DFT results

CoNiMn2 (P4/mmm)
functional: GGA-PBEsol
remark: doubtful
alloy formation enthalpy from the Pm-3m parent compounds NiMn and CoMn: 10.37 meV atom⁻¹